According to HSE06, Rh3Mg2In in P4/mmm, #123 has an electronic DOS in a window of about ±0.4 eV centered on the Fermi energy of 0.323 states/eV per atom.
At the HSE06 level, MgCdScN in P2/c, #13 (2/2 SL) shows an electronic DOS in a window of about ±0.4 eV centered on the Fermi energy of 0.331 states/eV per atom.
According to optB88-vdW, CrB-type YGe has an electronic DOS in a window of about ±0.4 eV centered on the Fermi energy of 0.525 states/eV per atom.
According to MS2, WGe2 in I4/mmm, #139 has an electronic DOS in a window of about ±0.4 eV centered on the Fermi energy of 0.263 states/eV per atom.
According to v2-sregTM, Ti2NbMo3 in C2/m, #12 has an electronic DOS in a window of about ±0.4 eV centered on the Fermi energy of 1.139 states/eV per atom.
At the HSE06 level, BaCa2Zn2CdIn in R3m, #160 (1/1 SL) shows an electronic DOS in a window of about ±0.4 eV centered on the Fermi energy of 0.518 states/eV per atom.
According to r²SCAN+D3(BJ), 6R-TaS2 has an electronic DOS in a window of about ±0.4 eV centered on the Fermi energy of 0.505 states/eV per atom.
According to r²SCAN+SOC, TiIr2 in C2/m, #12 has an electronic DOS in a window of about ±0.4 eV centered on the Fermi energy of 0.565 states/eV per atom.
At the TM level, V2FeRu in Pmmm (3 + 3 superlattice) shows an electronic DOS in a window of about ±0.4 eV centered on the Fermi energy of 1.182 states/eV per atom, a spin polarisation in the vicinity of the Fermi level of 30.55 % and a maximum spin magnetic moment on a single atom of 1.448 Bohr magnetons.
At the r2SCAN level, CrMnP2 in Pmn21 shows an electronic DOS in a window of about ±0.4 eV centered on the Fermi energy of 0.352 states/eV per atom, a spin polarisation in the vicinity of the Fermi level of -37.57 % and a maximum spin magnetic moment on a single atom of 2.186 Bohr magnetons.
According to PBEsol, Au2Ga in Pnma, #62 has an electronic DOS in a window of about ±0.4 eV centered on the Fermi energy of 0.254 states/eV per atom.
At the rev-vdW-DF2 level, kotulskite (PdTe) in P63/mmc shows an electronic DOS in a window of about ±0.4 eV centered on the Fermi energy of 0.532 states/eV per atom.
At the vdW-DF-cx level, Co4NiAg in Amm2, #38 shows an electronic DOS in a window of about ±0.4 eV centered on the Fermi energy of 1.066 states/eV per atom, a spin polarisation in the vicinity of the Fermi level of -67.89 % and a maximum spin magnetic moment on a single atom of 1.638 Bohr magnetons.
According to OFR2, V3Cr3Au2 in R-3, #148 (2/2 SL) has an electronic DOS in a window of about ±0.4 eV centered on the Fermi energy of 1.284 states/eV per atom.
According to r2SCAN, Cr4BC in P4/mbm, #127 (2/2 SL) has an electronic DOS in a window of about ±0.4 eV centered on the Fermi energy of 0.776 states/eV per atom.
At the PBEsol+SOC level, GdInAl2 in P4/mmm, #123 shows an electronic DOS in a window of about ±0.4 eV centered on the Fermi energy of 0.495 states/eV per atom, a maximum spin magnetic moment on a single atom of 6.755 Bohr magnetons and a maximum absolute m_orb over all atomic sites of 0.040 Bohr magnetons.
At the PBEsol level, MnSnNi6 in P4/mmm, #123 (1/1 SL) shows an electronic DOS in a window of about ±0.4 eV centered on the Fermi energy of 1.041 states/eV per atom, a spin polarisation in the vicinity of the Fermi level of 10.17 %, a maximum spin magnetic moment on a single atom of 3.080 Bohr magnetons, an E_MCA (positive: easy axis, negative: easy plane) of 0.026 meV/atom, a volumetric magnetocrystalline anisotropy K_mc (positive for easy axis, negative for easy plane) of 0.353 MJ/m³ and an orbital moment m_orb of the most strongly magnetic element of 0.018 Bohr magnetons.
At the r2SCAN level, RuB in P-6m2, #187 shows an electronic DOS in a window of about ±0.4 eV centered on the Fermi energy of 0.284 states/eV per atom.
According to HSE06, WPtRhCo in Pma2, #28 (2/2 SL) has an electronic DOS in a window of about ±0.4 eV centered on the Fermi energy of 0.460 states/eV per atom, a spin polarisation in the vicinity of the Fermi level of 5.92 % and a maximum spin magnetic moment on a single atom of 2.081 Bohr magnetons.
At the revTPSS level, Y2Hf4C3N3 in P2/m, #10 (1/1 SL) shows an electronic DOS in a window of about ±0.4 eV centered on the Fermi energy of 0.165 states/eV per atom.
At the TM level, TiSe in P-6m2, #187 shows an electronic DOS in a window of about ±0.4 eV centered on the Fermi energy of 0.333 states/eV per atom.
According to optB88-vdW, Nb3V3Ru2 in Amm2 (1 + 1 superlattice) has an electronic DOS in a window of about ±0.4 eV centered on the Fermi energy of 0.762 states/eV per atom.
According to M06-SX, ZrTaSeTe3 in P3m1, #156 has an electronic DOS in a window of about ±0.4 eV centered on the Fermi energy of 0.299 states/eV per atom.
At the r2SCAN level, ZrTaV2Ge2 in P4mm shows an electronic DOS in a window of about ±0.4 eV centered on the Fermi energy of 0.440 states/eV per atom.
According to LDA, NbMoNi6 in P-6m2, #187 (1/1 SL) has an electronic DOS in a window of about ±0.4 eV centered on the Fermi energy of 0.807 states/eV per atom.
At the r2SCAN level, LaPd2SbP in P4/nmm, #129 shows an electronic DOS in a window of about ±0.4 eV centered on the Fermi energy of 0.368 states/eV per atom.
At the r2SCAN level, W2Co5Ir5 in Pmma, #51 (2/2 SL) shows an electronic DOS in a window of about ±0.4 eV centered on the Fermi energy of 0.864 states/eV per atom, a spin polarisation in the vicinity of the Fermi level of -25.72 % and a maximum spin magnetic moment on a single atom of 1.596 Bohr magnetons.
At the PBEsol level, Ta2Rh2Cu2Ni3Pt3 in R3m, #160 (1/1 SL) shows an electronic DOS in a window of about ±0.4 eV centered on the Fermi energy of 0.997 states/eV per atom.
According to HSE06, CdInBiSe in R3m, #160 has an electronic DOS in a window of about ±0.4 eV centered on the Fermi energy of 0.055 states/eV per atom.
At the r2SCAN level, Ni2AlB2 in Cmmm, #65 shows an electronic DOS in a window of about ±0.4 eV centered on the Fermi energy of 0.236 states/eV per atom.
At the TPSS level, TlSb2 in P6/mmm, #191 shows an electronic DOS in a window of about ±0.4 eV centered on the Fermi energy of 0.504 states/eV per atom.
According to MS2, TaRh in P4/mmm, #123 has an electronic DOS in a window of about ±0.4 eV centered on the Fermi energy of 0.778 states/eV per atom.